Calculated properties

Crystal	Symmetry	System	Functional	Remark	Result
HfSiC2	P3m1	(11-20) biaxial strain, ε∥ = -1.5%, ε⊥ = 0	HSE06	-	calculated smallest direct gap 1.615 eV
ScTaO4	Pnc2	-	HSE06	-	calculated band gap 5.19 eV
Fe3Li3TeO8	R-3m	under uniaxial strain of +0.8% in the [0001] direction	r2SCAN+rVV10	-	largest spin moment on one atom 3.835 μB
AlIn2AsSb2	I-4m2	-	PET-MAD-S 1.6 (machine-learned potential)	-	bulk modulus 49 GPa
AgLiCl2	P4/mmm	-	LDA+SOC	-	calculated band gap 1.03 eV
Hf2TiRuN4	Pmmm	-	PBE	-	bulk modulus 272 GPa
ZnMgSSe	P3m1	at a pressure of 6 GPa	r2SCAN	-	volume 20.9 Å³/atom
Cr3Si-type trimolybdenum silicide	-	-	PBE	-	density of states within about 0.2 eV of the Fermi level 0.506 states/eV per atom
Ga2Ca3N4	C2/c	in the unit cell of Ca3Al2N4	PBE	-	mean distance to the nearest neighbour 2.109 Å; mean distance from the Ga site to its 4 nearest neighbours 1.994 Å
AlGaIn2As2P2	Pmm2	-	PET-OMat-S (machine-learned potential)	-	volume 24.9 Å³/atom
Pt3NiAl4	R3	+1.5% uniaxial strain along [11-20]	PBE	doubtful	density of states within about 0.2 eV of the Fermi level 0.209 states/eV per atom
MgCdSnO3	P4mm	-	r2SCAN+D3(BJ)	-	volume 15.7 Å³/atom
wurtzite gallium antimonide	-	-	PET-MAD-S 1.6 (machine-learned potential)	-	volume 28.9 Å³/atom
211 MAX phase AlNb2C	-	at a pressure of 3 GPa	r2SCAN	-	volume 14.3 Å³/atom
Pt4S3Se3Te2	Pm	-	TPSS	-	calculated band gap 0.00 eV
BAlPSb	Pmm2	-	PET-OMat-S (machine-learned potential)	-	elastic Debye temperature 293.2 K
ZnNiNI	R3m	-	SevenNet-0 (machine-learned potential)	without LO-TO splitting	top optical phonon 310 cm-1
zinc-blende SnGe	-	biaxially strained by +3% in the (001) plane	GFN1-xTB (tight binding)	-	energy relative to the unstrained cell 10.66 meV/atom; mean in-plane stress, positive in tension 1.968 GPa
AgLiP2Se6	C2	-	PBE	-	calculated smallest direct gap 0.889 eV
Ti2ZrN3	Immm	-	r2SCAN+rVV10	-	density of states within about 0.2 eV of the Fermi level 0.410 states/eV per atom
Cd2SSe	P63mc	-	PBE	-	density 4.994 g/cm³; mean distance to the nearest neighbour 2.599 Å; lattice constant a 4.290 Å; mean distance from the Cd site to its 4 nearest neighbours 2.628 Å
NbV2TiO8	Cmmm	-	PBE	-	net moment 0.25 μB/atom
Zn5CdS6	P3m1	-	Stillinger-Weber (force field)	-	volume 20.6 Å³/atom
Pb3S2Se	P-3m1	+1.5% uniaxial strain along [0001]	PBEsol	-	mean transverse strain -0.515 %